DFT results

[r²SCAN on HSE06 geometries] diamond cubic Si, interstitial rhenium atom (Re_i), charge -1, spin 1, about Td symmetry, nucleus: Si with 4 Si at 2.35 to 2.36 Å, 8.17 Å from the atom with the most spin, mean of 12 alike (remark: sensitive to the k-mesh): net spin within the atom's Voronoi cell = 0.007 electrons